Within PET-OMat-S+D3(BJ) (machine-learned potential), ZrSn$_3$Se$_8$ [P$\bar{3}$m1] is found to have a lowest optical phonon at the zone centre (negative if imaginary) of 42.02 cm⁻¹.

RbKGeF$_6$ [P3m1] was studied in PBE (remark: doubtful), where its lowest optical phonon at the zone centre (negative if imaginary) equals 33.69 cm⁻¹.

Zr$_2$GaBi [Amm2] was studied in PET-OMAD-S (machine-learned potential), where its lowest optical phonon at the zone centre (negative if imaginary) equals 52.26 cm⁻¹.

PbSnSSe [R3m] was studied in PBE, where its lowest optical phonon at the zone centre (negative if imaginary) equals 26.32 cm⁻¹.

Nb$_4$CN$_2$ [I$\bar{4}$m2] was studied in PET-OMat-S (machine-learned potential), where its lowest optical phonon at the zone centre (negative if imaginary) equals 147.8 cm⁻¹.

Within PBEsol, MgCd$_3$S$_2$Se$_2$ [Cm] is found to have a lowest optical phonon at the zone centre (negative if imaginary) of 37.62 cm⁻¹.

Within PBEsol, Mg$_5$Zn$_2$O$_7$ [C2/m] is found to have a lowest optical phonon at the zone centre (negative if imaginary) of 149.9 cm⁻¹.

Within PBE, W$_2$TiVO$_8$ [Cmmm] (remark: doubtful) is found to have a lowest optical phonon at the zone centre (negative if imaginary) of 145.2 cm⁻¹.

TiV$_3$Al$_2$C$_2$ [P3m1] was studied in PET-OMat-S (machine-learned potential), where its lowest optical phonon at the zone centre (negative if imaginary) equals 100.8 cm⁻¹.

Bi$_2$Br$_3$I$_3$ [Cm] was studied in MACE-MPA-0+D3(BJ) (machine-learned potential), where its lowest optical phonon at the zone centre (negative if imaginary) equals 32.32 cm⁻¹.

Within PET-OMat-S+D3(BJ) (machine-learned potential), Hf4CP4 [I4/mmm] is found to have a lowest optical phonon at the zone centre (negative if imaginary) of 19.16 cm⁻¹.

Within PBE, Pb$_3$CdS$_4$ [R$\bar{3}$m] is found to have a lowest optical phonon at the zone centre (negative if imaginary) of 37.49 cm⁻¹.